Calculated properties

FrPbSb (C2/m, No. 12), Sn(Sb), substituted fraction x = 1/12 by GGA-PBEsol -> density of electronic states g(E) within roughly 0.4 eV on either side of the Fermi level 0.258 states/eV per atom
Ca2MnPd9 (P4/mmm, No. 123) by TM -> density of electronic states g(E) within roughly 0.4 eV on either side of the Fermi level 0.814 states/eV per atom, spin polarisation in the vicinity of the Fermi level -4.05 %, largest atomic spin magnetic moment 3.943 μB
Ni5Si3 (P63/mcm, No. 193), neutral V(Si), 32-atom simulation cell by BEEF-vdW (remark: doubtful: the average over energy may be far from the value at the Fermi level itself, and can even change the other way) -> density of electronic states g(E) within roughly 0.4 eV on either side of the Fermi level 0.403 states/eV per atom
Sr2Rh3Zn (R-3m), neutral Rh-on-Zn antisite, 24-atom cell by GGA-PBEsol -> density of electronic states g(E) within roughly 0.4 eV on either side of the Fermi level 0.829 states/eV per atom
V2Mo2Ge3Si5 (Amm2, No. 38), Fe(V) (next to 3 Ge and 7 Si), substituted fraction x = 1/6 by MS-PBEl -> density of electronic states g(E) within roughly 0.4 eV on either side of the Fermi level 0.315 states/eV per atom
Hf3Co2NiSi3 (P3m1, No. 156), neutral V(Hf) (next to 3 Co, 1 Ni and 6 Si), 36-atom simulation cell by GGA-PBEsol -> density of electronic states g(E) within roughly 0.4 eV on either side of the Fermi level 0.620 states/eV per atom, spin polarisation in the vicinity of the Fermi level -0.20 %, total magnetic moment per cell 1.387 μB, largest atomic spin magnetic moment 0.394 μB
Ba5Ca (P4/mmm, No. 123), neutral Ca(i), 24-atom simulation cell by r2SCAN meta-GGA -> density of electronic states g(E) within roughly 0.4 eV on either side of the Fermi level 1.434 states/eV per atom
HfZrAsP (P-3m1, No. 164), Ta(Hf), substituted fraction x = 1/8 by GGA-PBEsol -> density of electronic states g(E) within roughly 0.4 eV on either side of the Fermi level 0.260 states/eV per atom